DFT results

Within rev-vdW-DF2, Si2H6_ads + Cl_ads → SiH3SiH2_ads + HCl_ads on mixed Co/Si-terminated CoSi(100) pre-covered with 8.5 Cl per nm² (1.17 nm² cell) (remark: this method missed its lab check on clean surfaces' barriers; the surface itself rearranges; the layer rearranges into a higher form than its reference, and a lower one may exist) is found to have an activation barrier for the back reaction starting from separately adsorbed products of 1.39 eV.